First-principles data

Compound & System & Functional & Remark & Result \\
\hline
gas-phase reaction Ir(iPr-amd)(CO)2 + NH3 → Ir(NH2)(CO)2 + HiPr-amd & iPr-amd: N,N'-diisopropylacetamidinato & transition-state theory on r2SCAN-D4//PBE0-D3(BJ) & not checked against measurements; the saddle lies below the separated products; the barrier from the reactants' complex may be much higher & log10 of the pseudo-first-order rate constant in s⁻¹ at 100 Pa of co-reactant and 300 °C -2.1; log10 of the pseudo-first-order rate constant in s⁻¹ at 100 Pa of co-reactant and 400 °C -0.4 \\
the gas-phase reaction NiBr2 + H2 → NiHBr + HBr & - & transition-state theory on CCSD(T)//PBE0-D3(BJ) & not checked against measurements; the saddle lies below the separated products; the program warned about an electronic state; a large T1 diagnostic; oxidative addition wasn't searched & log10 of the pseudo-first-order rate constant in s⁻¹ at 100 Pa of co-reactant and 200 °C -7.6; log10 of the pseudo-first-order rate constant in s⁻¹ at 100 Pa of co-reactant and 300 °C -5.2; log10 of the pseudo-first-order rate constant in s⁻¹ at 100 Pa of co-reactant and 400 °C -3.4 \\
gas-phase reaction TaMe5 + NH3 → TaMe4(NH2) + CH4 & - & transition-state theory on PBE0-D3(BJ) & not checked against measurements; the barrier from the reactants' complex may be much higher & log10 of the pseudo-first-order rate constant in s⁻¹ at 100 Pa of co-reactant and 200 °C -2.1; log10 of the pseudo-first-order rate constant in s⁻¹ at 100 Pa of co-reactant and 300 °C -1.4; log10 of the pseudo-first-order rate constant in s⁻¹ at 100 Pa of co-reactant and 400 °C -0.9 \\
gas-phase reaction NiI2 + NH3 → NiI(NH2) + HI & - & transition-state theory on CCSD(T)//PBE0-D3(BJ) & not checked against measurements; the saddle lies below the separated products; the program warned about an electronic state; the barrier from the reactants' complex may be much higher & log10 of the pseudo-first-order rate constant in s⁻¹ at 100 Pa of co-reactant and 200 °C -4.6; log10 of the pseudo-first-order rate constant in s⁻¹ at 100 Pa of co-reactant and 300 °C -3.0; log10 of the pseudo-first-order rate constant in s⁻¹ at 100 Pa of co-reactant and 400 °C -1.8 \\
gas-phase reaction Sc(OMe)3 + NH3 → Sc(NH2)(OMe)2 + MeOH & - & transition-state theory on CCSD(T)//PBE0-D3(BJ) & not checked against measurements; the saddle lies below the separated products; the reactants first form a complex; the barrier from the reactants' complex may be much higher & log10 of the pseudo-first-order rate constant in s⁻¹ at 100 Pa of co-reactant and 200 °C -0.4 \\
the gas-phase reaction Mg(OMe)2 + NH3 → Mg(NH2)(OMe) + MeOH & - & transition-state theory on PBE0-D3(BJ) & not checked against measurements; the saddle lies below the separated products; the reactants first form a complex; the barrier from the reactants' complex may be much higher & log10 of the pseudo-first-order rate constant in s⁻¹ at 100 Pa of co-reactant and 200 °C 2.1; log10 of the pseudo-first-order rate constant in s⁻¹ at 100 Pa of co-reactant and 300 °C 3.2; log10 of the pseudo-first-order rate constant in s⁻¹ at 100 Pa of co-reactant and 400 °C 4.0 \\